- AlOF in the amorphous phase, reaction Al* + 3 F* + 3 CH4(g) → Al vacancy + Al(CH3)3(g) + 3 HF(g) at a top Al atom (originally bonded to 4 F and 2 O), in a rebuilt form of the surface, 1.39 nm² cell: r²SCAN+rVV10 (remark: this method missed its lab check on which materials etch; one site of one small amorphous model) overall reaction energy per atom removed 11.56 eV
- Mg1 P1 Pd5 [P4/mmm], (110) top surface, current along [1-10], single crystal with fully diffuse surfaces: r²SCAN + a Boltzmann size-effect model (remark: not checked against measurements; its bulk resistivity comes from a calculation that missed its lab check) thin-film resistivity at 295 K (5 nm thick) 39.4 μΩ cm, thin-film resistivity at 295 K (10 nm thick) 26.8 μΩ cm, thin-film resistivity at 295 K (20 nm thick) 19.7 μΩ cm
- 4H-silicon carbide, $\mathrm{Pt_{C}}$, 4H polytype, quasi-cubic (k) C site, neutral, 1e20 defects/cm³: HSE06 (partly with r²SCAN force constants) + T-matrix and Boltzmann transport (remark: the same calculation in r2SCAN missed its lab check; from a small supercell, whose images affect the defect strongly) mean phonon-defect scattering rate (2 THz) 8.6 ns⁻¹, mean phonon-defect scattering rate (3 THz) 630 ns⁻¹, mean phonon-defect scattering rate (4 THz) 220 ns⁻¹, mean phonon-defect scattering rate (6 THz) 77 ns⁻¹, mean phonon-defect scattering rate (8 THz) 120 ns⁻¹, mean phonon-defect scattering rate (12 THz) 140 ns⁻¹
- C substituting for Si at the coincidence interface of Si-terminated CoSi2(111) with β-Si3N4(0001), one solute atom per 0.49 nm², matched at 4:1 surface cells, rotated by 0°, Si3N4 strained by -1.2% and -1.2%: DFT (r2SCAN) (remark: not checked against measurements; an idealized interface, with no sites tried inside the Si3N4; the fracture surfaces are metastable) free-surface segregation energy from a substitutional site in bulk CoSi2 (negative if bound) (solute on the CoSi2 fracture surface) -0.65 eV
- isolated slab with 8 metal-atom layers built from bulk P42/nmc HfO$_2$ in the (112) orientation, indexed on a 3.6 × 3.6 × 5.2 Å cell, with 3 HCl taken up on each face per 36 Å² cell: one-shot HSE06 on r²SCAN+rVV10 orbitals and geometries (remark: not checked against measurements; it may have no barrier to the lower form; only metastable) surface energy (mean of both faces, relative to the crystal and free HCl at 0 K) -0.09 J/m², energy relative to the bulk monoclinic (P21/c) phase and free HCl at 0 K 129.6 meV per cation, energy change from the bare film (per HCl taken up, negative if favorable) -1.350 eV
- amorphous oxide with a metal composition of In:Ga:Zn = 2:1:3, In atom (neighbours O at 2.07, 2.16, 2.26, 2.29 and 2.60 Å; nearest metal Zn at 2.97 Å; 1.76 Å from the defect) with the most spin in its sphere at an O vacancy (charge +1; the missing O was bonded to 2 In and 2 Zn; nearest metals In at 1.8 Å, Zn at 1.8 Å, Zn at 2.4 Å, In at 2.4 Å and Zn at 3.7 Å): LAK on r²SCAN geometries (remark: not checked against measurements; a learned potential made the glass; it may ionize in a larger cell; the isotropic part lacks core polarization; this form is never the stable one in HSE06) isotropic ¹¹⁵In hyperfine coupling 3304 MHz, principal ¹¹⁵In hyperfine value (smallest in size) 3216 MHz, principal ¹¹⁵In hyperfine value (middle in size) 3220 MHz, principal ¹¹⁵In hyperfine value (largest in size) 3477 MHz
- O at an interstitial site in low-density amorphous InGaZnO$_4$, ρ = 4.75 g cm⁻³, at a site where it rests at charge 0 as a peroxide ion, with O bonded to Ga at 1.91 Å, In at 2.21 Å, and O bonded to Zn at 2.06 Å, In at 2.22 Å: HISS (remark: a learned potential made the glass; not checked against measurements, and a related check on crystals missed; one site in one model) transition level below conduction band (0/-2) 1.43 eV, transition level above valence band (0/-2) 1.61 eV
- amorphous oxide with a metal composition of In:Ga:Zn = 1:2:1, O atom (neighbours Ga at 1.84 Å (which has 3 O), Zn at 2.11 Å (5 O), In at 2.17 Å (5 O), In at 2.35 Å (5 O); 2.35 Å from the defect) at an O vacancy (charge +1; the missing O was bonded to 1 In, 2 Ga and 1 Zn; nearest metals Ga at 1.9 Å, Zn at 2.0 Å, In at 2.3 Å, Ga at 2.5 Å and Ga at 3.1 Å): DFT (r2SCAN) (remark: not checked against measurements; a learned potential made the glass; this form is never the stable one in HSE06) isotropic ¹⁷O hyperfine coupling -67.4 MHz, principal ¹⁷O hyperfine value (smallest in size) -52.6 MHz, principal ¹⁷O hyperfine value (middle in size) -53.0 MHz, principal ¹⁷O hyperfine value (largest in size) -96.6 MHz
- a-Si:H (10% H, H$_{12}$Si$_{108}$ cell), one HF molecule, at one cell's lowest site, centred 2.43 Å from the nearest atom of the undisturbed glass, closest contact H to H 1.60 Å: r²SCAN on r²SCAN+rVV10 geometries (remark: not checked against measurements; a learned potential made the glass; for the intact gas, which may also react with the glass) solution energy (from the free gas, negative if bound) -0.27 eV
- gas-phase ion-pair formation e⁻ + MoCp2(OMe)2 → MoCp(OMe)2⁺ + Cp⁻ + e⁻: ωB97M-V//ωB97X-D3(BJ) (remark: not checked against measurements) thermochemical threshold energy at 0 K 6.20 eV
- V_Si near the 4H-SiC/SiO$_2$ interface, SiO$_2$ on both polar faces, 3.2 Å into the 4H-SiC from interface 1, the Si face, (0001), of 4H-SiC against SiO2, at a site bonded to 4 C: hybrid DFT (HSE06) (remark: one site in one model; this method missed its lab check) isotropic C-13 hyperfine coupling of the atom with the most spin (charge state -1) 42.4 MHz
- aluminum nitride, $\mathrm{As_{N}}$, charge +3, spin 1/2, about C1 symmetry, nucleus: Al with 4 N at 1.86 to 1.91 Å, 4.96 Å from the atom with the most spin: PBEsol on HSE06 geometries quadrupole coupling eQVzz/h of ²⁷Al -4.00 MHz, net spin on the atom (in its Voronoi cell) 0.008 electrons
- gas-phase dissociation WO2H(OiPr) → W(O)H(OiPr) + O: ωB97M-V//ωB97X-D3(BJ) (remark: not checked against measurements) bond dissociation energy at 0 K 7.29 eV
- clean W(110), reaction MoO2Cl2 → MoO2Cl* + Cl* at a full inhibitor layer of aniline (bound by aniline → C6H6N* + ½ H2; 2.0 per nm²), less one molecule per cell,, 1.48 nm² cell: rev-vdW-DF2//r²SCAN+rVV10 (remark: not checked against measurements; an unconfirmed saddle) transition-state energy (relative to the separated reactants) -4.84 eV
- gas-phase reaction Hf(CH3)2Cp2 + cyclo[NHSiH2NHSiH2] → Hf(NHSiH2NHSiH2(cyclo[CHCHCHCHCH]))(CH3)2Cp, second reactant: a molecular model of a silazane ring of two Si; surface modeled: silicon nitride: transition-state theory with Eckart tunneling on PBE0-D3(BJ)//ωB97X-D3(BJ) (remark: not checked against measurements; another of the model's groups binds in the highest saddle, which may lie too low; a structure keeps a stray imaginary mode; part of the path wasn't followed, so the barrier may be higher) log10 of the rate constant in cm³ molecule⁻¹ s⁻¹ (100 °C, high-pressure limit) -27.2, log10 of the rate constant in cm³ molecule⁻¹ s⁻¹ (200 °C, high-pressure limit) -24.9, log10 of the rate constant in cm³ molecule⁻¹ s⁻¹ (300 °C, high-pressure limit) -23.4, log10 of the rate constant in cm³ molecule⁻¹ s⁻¹ (400 °C, high-pressure limit) -22.3
- 0.5 ML O(3-fold hollow)/Mo(110)-(2×1), N atom (bonded to 4 Mo of the surface) of adsorbed atomic N, coverage 0.89 per nm²: r²SCAN on r²SCAN+rVV10 geometries Bader charge of N (ground state) -1.31 e, Bader charge of N (with the core hole, counting its charge) -1.21 e, adsorbate's gain of Bader electrons with the core hole (which overstates the charge transfer) 0.90
- isolated neutral Cl–Br atom pair, lowest electronic state found, classical scattering by the repulsive part of the potential, by centre-of-mass energy: scalar-relativistic MP2 (remark: not checked against measurements) momentum-transfer cross section (at 100 eV) 3.88 Å², momentum-transfer cross section (at 300 eV) 2.30 Å², momentum-transfer cross section (at 1000 eV) 1.11 Å²
- the gas-phase reaction Co(acac)2 + H2 → CoH(acac) + Hacac, acac: acetylacetonato: ωB97M-V//PBE0-D3(BJ) (remark: not checked against measurements; the saddle lies below the separated products; oxidative addition wasn't searched) activation enthalpy at 298 K (one step, from separated reactants) 130.7 kJ/mol, Gibbs energy of activation at 298 K and 1 bar (one step, from separated reactants) 158 kJ/mol, Gibbs energy of activation at 500 K and 1 bar (one step, from separated reactants) 179 kJ/mol, Gibbs energy of activation at 700 K and 1 bar (one step, from separated reactants) 201 kJ/mol
- gaseous ZnCl(hmds), name: (bis(trimethylsilyl)amido)chlorozinc: binary-encounter-Bethe (BEB) theory on Hartree-Fock orbitals with an ωB97M-V threshold (remark: not checked against measurements) electron-impact ionization rate coefficient (Maxwellian electrons, kT = 2 eV) 5.4e-16 m³/s, electron-impact ionization rate coefficient (Maxwellian electrons, kT = 3 eV) 4.9e-15 m³/s, electron-impact ionization rate coefficient (Maxwellian electrons, kT = 5 eV) 3.5e-14 m³/s, electron-impact ionization rate coefficient (Maxwellian electrons, kT = 10 eV) 2e-13 m³/s
- B-substituted wurtzite Al$_{0.67}$Sc$_{0.33}$N (8.33% cation-site substitution), (0001) film at 0% biaxial strain, one quasi-random Al28Sc16B4N48 cell, uniform polarization reversal through the layered hexagonal structure: r²SCAN+rVV10 (remark: not checked against measurements) switching barrier 203.1 meV per formula unit, energy of the reversed state relative to the start, with the dopants left in place 23.2 meV per formula unit
- a-GaZnO (Ga:Zn = 1:1), O atom (neighbours Ga at 1.82 Å (which has 3 O), Ga at 1.88 Å (4 O), Zn at 2.03 Å (3 O); 2.59 Å from the defect) at an O vacancy (charge +1; the missing O was bonded to 2 Ga and 2 Zn; nearest metals Ga at 1.9 Å, Zn at 1.9 Å, Zn at 2.5 Å, Zn at 3.0 Å and Ga at 3.1 Å): LAK on r²SCAN geometries (remark: not checked against measurements; a learned potential made the glass; this form is never the stable one in HSE06) isotropic ¹⁷O hyperfine coupling -91.0 MHz, principal ¹⁷O hyperfine value (smallest in size) -76.0 MHz, principal ¹⁷O hyperfine value (middle in size) -77.0 MHz, principal ¹⁷O hyperfine value (largest in size) -120 MHz
- V_O defect in amorphous In-Ga-Zn oxide, In/Ga/Zn = 2/1/2, 161-atom sample no. 5: HSE06 (relaxed in HSE06) (remark: a learned potential made the glass; not checked against measurements; corrected for the glass's own relaxation) long-range migration barrier from the deepest site (charge +2) 1.50 eV
- gaseous Zn(NH2)⁻, singlet, anion of: amidozinc: ωB97X-D3(BJ) harmonic wavenumber (mode 1 of 6 in ascending order) 322 cm-1, harmonic wavenumber (mode 2 of 6 in ascending order) 404 cm-1, harmonic wavenumber (mode 3 of 6 in ascending order) 490 cm-1, harmonic wavenumber (mode 4 of 6 in ascending order) 1530 cm-1, harmonic wavenumber (mode 5 of 6 in ascending order) 3447 cm-1, harmonic wavenumber (mode 6 of 6 in ascending order) 3546 cm-1
- hydrogen-passivated silicon (110) surface, neutral Al atom on Si's site, 1.25 nm² cell: r²SCAN+rVV10 (remark: its k-points omit Γ, so the gap may be too wide) highest occupied level of the slab (with Al in the top atomic layer, without that site's H, relative to vacuum) -4.94 eV, lowest unoccupied level of the slab (with Al in the top atomic layer, without that site's H, relative to vacuum) -3.49 eV